Simulation summary

Q: What does GGA-PBEsol give for a Se dopant on an O site (SeO) in PdRaO2 in Cmcm (1 in 16)?
A: The substitution energy is 1.76 eV.

Task: estimate the GGA-PBEsol result for a vanadium dopant on a Ta site (site 3 of 3) in Mo4Ta5 in P-3m1 (1 in 20).
Answer: substitution energy 0.21 eV

Task: estimate the SevenNet-0+D3(BJ) (machine-learned potential) result for a Ga dopant on a Hg site (GaHg) (site 3 of 3) in Zn3Hg3SeTe5 in Pm (1 in 6).
Answer: substitution energy -0.42 eV

Q: What does GGA-PBEsol give for K substituting for Ba in BaMgLa2O5 in Immm (1 in 5) (remark: doubtful: it relaxed to a cell whose proportions differ from the given one's by over 8%)?
A: The substitution energy is 3.70 eV.